Calculated properties

LAK on r2SCAN geometries run on InGaZnO₄ with an amorphous structure, O atom (bonded to 2 In and 1 Ga; 2.89 Å from the defect) at an O vacancy holding one H (charge +1; as H on metal; the missing O was bonded to 2 Ga and 1 Zn; nearest metals Ga at 1.8 Å, Zn at 2.0 Å, Ga at 2.8 Å, In at 2.9 Å and In at 3.4 Å) (remark: such values missed their lab check; a learned potential made the glass; includes a lasting rearrangement of the glass) finished: quadrupole coupling C_Q of ¹⁷O = -4.90 MHz
LAK on r2SCAN geometries run on Ga₂O₃ with an amorphous structure, O atom (bonded to 3 Ga; 3.39 Å from the defect) at interstitial H (charge -1; as a hydroxyl; nearest metals Ga at 2.4 Å, Ga at 2.5 Å, Ga at 2.5 Å, Ga at 2.6 Å and Ga at 2.7 Å) (remark: such values missed their lab check; a learned potential made the glass; metals trap two of the electrons, and in HSE06 such forms are almost never as stable as charge +1; includes a lasting rearrangement of the glass) finished: quadrupole coupling C_Q of ¹⁷O = 4.44 MHz
r²SCAN run on amorphous In-Ga oxide (In:Ga = 1:2), O atom (bonded to 1 In and 2 Ga; 3.90 Å from the defect) at an O vacancy (charge +2; the missing O was bonded to 1 In and 2 Ga; nearest metals In at 1.9 Å, Ga at 2.0 Å, Ga at 2.1 Å, In at 3.3 Å and In at 3.4 Å) (remark: such values missed their lab check; a learned potential made the glass; includes a lasting rearrangement of the glass) finished: quadrupole coupling C_Q of ¹⁷O = 5.78 MHz, field-gradient asymmetry η = 0.36
LAK on r2SCAN geometries run on amorphous In-Ga-O with In:Ga = 1:1, O atom (bonded to 1 In and 2 Ga; 3.16 Å from the defect) at interstitial H (charge -1; as a hydroxyl; nearest metals In at 2.6 Å, In at 2.7 Å, Ga at 2.8 Å, In at 2.8 Å and In at 3.0 Å) (remark: such values missed their lab check; a learned potential made the glass; the structure isn't a minimum in HSE06; metals trap two of the electrons, and in HSE06 such forms are almost never as stable as charge +1; includes a lasting rearrangement of the glass) finished: quadrupole coupling C_Q of ¹⁷O = 4.34 MHz
r2SCAN with semicore states run on a-In–Ga–Zn–O with cation ratio In:Ga:Zn = 3:1:2, O atom (bonded to 3 In and 1 Ga at 1.87 to 2.49 Å), pristine structure from quench run 4 (remark: such values missed their lab check; a learned potential made the glass) finished: quadrupole coupling C_Q of ¹⁷O = -3.25 MHz
r2SCAN with semicore states run on amorphous In-Ga oxide (In:Ga = 3:1), O atom (bonded to 4 In at 2.17 to 2.25 Å), defect-free, quenched sample 4 (remark: such values missed their lab check; a learned potential made the glass) finished: quadrupole coupling C_Q of ¹⁷O = 2.17 MHz
LAK on r2SCAN geometries run on a-In–Ga–Zn–O with cation ratio In:Ga:Zn = 1:3:6, O atom (bonded to 1 Ga and 2 Zn at 1.86 to 1.96 Å), pristine structure from quench run 4 (remark: such values missed their lab check; a learned potential made the glass) finished: quadrupole coupling C_Q of ¹⁷O = 3.88 MHz
r²SCAN run on amorphous Ga-Zn-O with Ga:Zn = 1:2, O atom (bonded to 1 Ga and 2 Zn at 1.78 to 1.96 Å), pristine structure from quench run 2 (remark: such values missed their lab check; a learned potential made the glass) finished: quadrupole coupling C_Q of ¹⁷O = 5.51 MHz, field-gradient asymmetry η = 0.40
r²SCAN run on amorphous In-Ga-Zn oxide (In:Ga:Zn = 4:2:3), O atom (bonded to 2 In and 2 Zn at 1.98 to 2.22 Å), defect-free, quenched sample 4 (remark: such values missed their lab check; a learned potential made the glass) finished: quadrupole coupling C_Q of ¹⁷O = -2.88 MHz, field-gradient asymmetry η = 0.62
r²SCAN run on a-In–Ga–Zn–O with cation ratio In:Ga:Zn = 1:1:2, O atom (bonded to 1 In and 3 Zn; 2.97 Å from the defect) at an O vacancy (charge 0; the missing O was bonded to 2 In and 2 Zn; nearest metals Zn at 1.7 Å, In at 1.8 Å, In at 2.5 Å, Zn at 2.6 Å and Zn at 3.5 Å) (remark: such values missed their lab check; a learned potential made the glass) finished: quadrupole coupling C_Q of ¹⁷O = -3.36 MHz, field-gradient asymmetry η = 0.17
LAK on r2SCAN geometries run on a-In–Ga–Zn–O with cation ratio In:Ga:Zn = 10:1:1, O atom (bonded to 4 In; 2.82 Å from the defect) at interstitial H (charge +1; as a hydroxyl; nearest metals Zn at 2.4 Å, In at 2.6 Å, Ga at 2.6 Å, In at 2.7 Å and In at 2.8 Å) (remark: such values missed their lab check; a learned potential made the glass) finished: quadrupole coupling C_Q of ¹⁷O = 1.89 MHz
r²SCAN run on amorphous In-Ga oxide (In:Ga = 1:5), O atom (bonded to 2 Ga; to 3 Ga without the defect; 2.45 Å from the defect) at interstitial H (charge -1; as H on metal; nearest metals Ga at 1.6 Å, Ga at 2.0 Å, Ga at 2.4 Å, In at 3.1 Å and Ga at 3.2 Å) (remark: such values missed their lab check; a learned potential made the glass; usually not the lowest form at this charge) finished: quadrupole coupling C_Q of ¹⁷O = -6.33 MHz, field-gradient asymmetry η = 0.49
HSE06 on r2SCAN geometries run on a-In–Ga–Zn–O with cation ratio In:Ga:Zn = 2:1:2, O atom (bonded to 1 Ga and 2 Zn; 2.77 Å from the defect) at an O vacancy (charge +2; the missing O was bonded to 2 In and 1 Zn; nearest metals In at 2.1 Å, In at 2.4 Å, Zn at 2.7 Å, Ga at 3.1 Å and Zn at 3.4 Å) (remark: such values missed their lab check; a learned potential made the glass) finished: quadrupole coupling C_Q of ¹⁷O = 4.79 MHz
LAK on r2SCAN geometries run on amorphous In-Ga-O with In:Ga = 2:1, O atom (bonded to 4 In; 3.18 Å from the defect) at an O vacancy (charge 0; the missing O was bonded to 4 In; nearest metals In at 1.9 Å, In at 2.1 Å, In at 2.2 Å, In at 2.6 Å and In at 3.6 Å) (remark: such values missed their lab check; a learned potential made the glass; it may ionize in a larger cell) finished: quadrupole coupling C_Q of ¹⁷O = 2.19 MHz
LAK on r2SCAN geometries run on a-In–Ga–Zn–O with cation ratio In:Ga:Zn = 2:2:1, O atom (bonded to 1 In, 2 Ga and 1 Zn; 3.41 Å from the defect) at interstitial H (charge -1; as a hydroxyl; nearest metals Zn at 2.5 Å, In at 2.6 Å, In at 2.6 Å, Zn at 2.9 Å and Ga at 3.0 Å) (remark: such values missed their lab check; a learned potential made the glass; metals trap two of the electrons, and in HSE06 such forms are almost never as stable as charge +1; includes a lasting rearrangement of the glass) finished: quadrupole coupling C_Q of ¹⁷O = 4.23 MHz
LAK on r2SCAN geometries run on a-In–Ga–Zn–O with cation ratio In:Ga:Zn = 1:2:1, O atom (bonded to 2 In and 2 Ga; 2.92 Å from the defect) at an O vacancy holding one H (charge -1; as H on metal; the missing O was bonded to 3 Ga; nearest metals Ga at 1.4 Å, Zn at 2.0 Å, Ga at 2.3 Å, Zn at 3.0 Å and Ga at 3.2 Å) (remark: such values missed their lab check; a learned potential made the glass; metals trap two of the electrons, and in HSE06 such forms are almost never as stable as charge +1) finished: quadrupole coupling C_Q of ¹⁷O = 2.17 MHz
r²SCAN run on a-In–Ga–Zn–O with cation ratio In:Ga:Zn = 1:4:1, O atom (bonded to 2 Ga and 1 Zn; 2.86 Å from the defect) at an O vacancy (charge +2; the missing O was bonded to 1 In and 2 Ga; nearest metals Ga at 2.6 Å, In at 2.7 Å, Ga at 3.1 Å, Ga at 3.3 Å and Zn at 3.4 Å) (remark: such values missed their lab check; a learned potential made the glass; includes a lasting rearrangement of the glass) finished: quadrupole coupling C_Q of ¹⁷O = 6.77 MHz, field-gradient asymmetry η = 0.51
LAK on r2SCAN geometries run on In₂O₃ with an amorphous structure, O atom (bonded to 4 In; to 3 In without the defect; 3.08 Å from the defect) at interstitial H (charge -1; as a hydroxyl; nearest metals In at 2.3 Å, In at 2.6 Å, In at 2.7 Å, In at 2.8 Å and In at 3.0 Å) (remark: such values missed their lab check; a learned potential made the glass; it may ionize in a larger cell; metals trap two of the electrons, and in HSE06 such forms are almost never as stable as charge +1; includes a lasting rearrangement of the glass) finished: quadrupole coupling C_Q of ¹⁷O = 3.55 MHz
LAK on r2SCAN geometries run on a-In–Ga–Zn–O with cation ratio In:Ga:Zn = 2:1:3, O atom (bonded to 1 Ga and 2 Zn; 2.95 Å from the defect) at an O vacancy holding two H (charge 0; as two H on metals; the missing O was bonded to 1 In, 1 Ga and 2 Zn; nearest metals Ga at 1.9 Å, Zn at 2.1 Å, Zn at 2.1 Å, In at 2.4 Å and Zn at 3.3 Å) (remark: such values missed their lab check; a learned potential made the glass) finished: quadrupole coupling C_Q of ¹⁷O = -3.42 MHz
HSE06 on r2SCAN geometries run on amorphous In-Ga-Zn oxide (In:Ga:Zn = 2:1:1), O atom (bonded to 4 In; 3.72 Å from the defect) at interstitial H (charge -1; as a hydroxyl; nearest metals In at 2.5 Å, In at 2.7 Å, Zn at 2.8 Å, Zn at 2.8 Å and In at 2.9 Å) (remark: such values missed their lab check; a learned potential made the glass; the structure isn't a minimum in HSE06; metals trap two of the electrons, and in HSE06 such forms are almost never as stable as charge +1; includes a lasting rearrangement of the glass) finished: quadrupole coupling C_Q of ¹⁷O = -3.01 MHz
r²SCAN run on amorphous In-Zn-O with In:Zn = 1:1, O atom (bonded to 2 In and 2 Zn; to 1 In and 3 Zn without the defect; 3.62 Å from the defect) at interstitial H (charge +1; as a hydroxyl; nearest metals In at 2.3 Å, Zn at 2.5 Å, In at 2.6 Å, In at 2.6 Å and In at 2.9 Å) (remark: such values missed their lab check; a learned potential made the glass) finished: quadrupole coupling C_Q of ¹⁷O = 3.07 MHz, field-gradient asymmetry η = 0.45
HSE06 on r2SCAN geometries run on amorphous In-Ga-Zn oxide (In:Ga:Zn = 4:1:1), O atom (bonded to 3 In and 1 Ga; 2.66 Å from the defect) at an O vacancy holding one H (charge +1; as H on metal; the missing O was bonded to 2 In, 1 Ga and 1 Zn; nearest metals Ga at 2.0 Å, Zn at 2.2 Å, In at 2.4 Å, In at 2.6 Å and In at 2.8 Å) (remark: such values missed their lab check; a learned potential made the glass; the sign means little, as η is near 1) finished: quadrupole coupling C_Q of ¹⁷O = 1.59 MHz
HSE06 on r2SCAN geometries run on amorphous In-Zn-O with In:Zn = 1:5, O atom (neighbours Zn at 1.86 Å (which has 3 O), Zn at 1.89 Å (3 O), Zn at 1.94 Å (5 O); 2.99 Å from the defect) at interstitial H (charge -1; as H on metal; nearest metals Zn at 1.6 Å, Zn at 1.9 Å, Zn at 2.4 Å, Zn at 2.4 Å and Zn at 2.9 Å) (remark: such values missed their lab check; a learned potential made the glass; usually not the lowest form at this charge; the sign means little, as η is near 1) finished: quadrupole coupling C_Q of ¹⁷O = -3.42 MHz, field-gradient asymmetry η = 0.97
r²SCAN run on amorphous Ga-Zn-O with Ga:Zn = 1:5, O atom (bonded to 1 Ga and 2 Zn; 3.28 Å from the defect) at an O vacancy holding one H (charge -1; as H on metal; the missing O was bonded to 1 Ga and 3 Zn; nearest metals Zn at 1.4 Å, Zn at 1.9 Å, Zn at 2.0 Å, Ga at 2.3 Å and Zn at 3.3 Å) (remark: such values missed their lab check; a learned potential made the glass; it may ionize in a larger cell; metals trap two of the electrons, and in HSE06 such forms are almost never as stable as charge +1) finished: quadrupole coupling C_Q of ¹⁷O = 5.39 MHz, field-gradient asymmetry η = 0.77
r²SCAN run on amorphous In-Ga-Zn oxide (In:Ga:Zn = 5:1:3), O atom (bonded to 1 In, 1 Ga and 1 Zn; 2.99 Å from the defect) at an O vacancy (charge 0; the missing O was bonded to 2 In, 1 Ga and 1 Zn; nearest metals Ga at 1.7 Å, Zn at 1.7 Å, In at 2.5 Å, In at 3.0 Å and Ga at 3.5 Å) (remark: such values missed their lab check; a learned potential made the glass) finished: quadrupole coupling C_Q of ¹⁷O = 4.86 MHz, field-gradient asymmetry η = 0.55
r2SCAN with semicore states run on a-In–Ga–Zn–O with cation ratio In:Ga:Zn = 3:1:1, O atom (bonded to 3 In and 1 Ga at 1.98 to 2.25 Å), pristine structure from quench run 1 (remark: such values missed their lab check; a learned potential made the glass) finished: quadrupole coupling C_Q of ¹⁷O = 2.20 MHz
HSE06 on r2SCAN geometries run on amorphous Ga-Zn-O with Ga:Zn = 5:1, O atom (bonded to 2 Ga and 1 Zn at 1.85 to 2.04 Å), pristine structure from quench run 2 (remark: such values missed their lab check; a learned potential made the glass; the sign means little, as η is near 1) finished: quadrupole coupling C_Q of ¹⁷O = 4.29 MHz
r²SCAN run on a-In–Ga–Zn–O with cation ratio In:Ga:Zn = 5:1:6, O atom (bonded to 2 In and 2 Zn at 1.97 to 2.12 Å), pristine structure from quench run 3 (remark: such values missed their lab check; a learned potential made the glass) finished: quadrupole coupling C_Q of ¹⁷O = -2.98 MHz, field-gradient asymmetry η = 0.47
r²SCAN run on a-In–Ga–Zn–O with cation ratio In:Ga:Zn = 1:3:2, O atom (bonded to 1 In and 2 Ga; 3.19 Å from the defect) at interstitial H (charge -1; as a hydroxyl; nearest metals Zn at 2.6 Å, In at 2.6 Å, In at 2.7 Å, Ga at 3.0 Å and Ga at 3.1 Å) (remark: such values missed their lab check; a learned potential made the glass; metals trap two of the electrons, and in HSE06 such forms are almost never as stable as charge +1; the sign means little, as η is near 1) finished: quadrupole coupling C_Q of ¹⁷O = 2.80 MHz, field-gradient asymmetry η = 0.96
HSE06 on r2SCAN geometries run on amorphous In-Ga-Zn oxide (In:Ga:Zn = 2:3:1), O atom (bonded to 1 In and 2 Ga; 2.40 Å from the defect) at an O vacancy holding two H (charge 0; as two H on metals; the missing O was bonded to 2 In, 1 Ga and 1 Zn; nearest metals In at 1.8 Å, Ga at 2.1 Å, Zn at 2.4 Å, In at 2.4 Å and In at 3.4 Å) (remark: such values missed their lab check; a learned potential made the glass) finished: quadrupole coupling C_Q of ¹⁷O = 5.00 MHz